DFT results

Compound; Symmetry; Case; Method; Atomic volume [Å^3/atom]
CuAsF4; Cmmm; -; PET-MAD-S 1.6 (machine-learned potential); 13.6
orthorhombic Fe₃Ni₃AlSb; Amm2, orthorhombic; (001) in-plane biaxial strain of -0.75%; DFT-PBEsol; 11.9
monoclinic ordered Sn₀.₅Si₀.₁₂₅Ge₀.₃₇₅; Cm, monoclinic; (001) in-plane biaxial strain of -3%; DFT-PBEsol; 27.0
monoclinic Co₅AgCu₂; Pm, monoclinic; (100) in-plane biaxial strain of +1.6%; EAM (force field); 12.4